Computed values

CaMg5Au (Cmcm) by r2SCAN meta-GGA → volume 23.3 Å³ per atom
Mg2AsN3 (Cmc21) by r2SCAN with independent particles and HSE06's gap, at long wavelengths → long-wave birefringence by independent particles 0.028, long-wave refractive index by independent particles 2.06